Calculations on the initial uptake of Hf(NO3)4 with no inhibitor on clean Co(0001) vs. amorphous SiO2 with 4.1 OH/nm² (precursor gas at 10 Pa) with transition-state theory on optB88-vdW//r2SCAN+rVV10 (no better than guessing on published processes) (remark: r2SCAN+rVV10 missed its lab check on sticking probabilities; first steps on ideal surfaces, not a film's selectivity; one patch of a glass that a learned potential made; the slab has a lower form; this approach missed its lab check on selectivity; uptake on Co(0001) may be too high) yield a log10 of the ratio of the uptake rate on Co(0001) to that on SiO2 at 250 °C of 2.4 and a log10 of the ratio of the uptake rate on Co(0001) to that on SiO2 at 350 °C of 3.0.